When CuGaSTe [R3m] is calculated with DFT-LDA, the DOS within ~0.2 eV of E_F is 0.204 states/eV per atom and the average Fermi velocity is 2.955 10⁵ m/s.
We ran DFT (PBEsol) on Mo2 Ru1 Si2 [C2/m] and found that its DOS within ~0.2 eV of E_F is 0.709 states/eV per atom.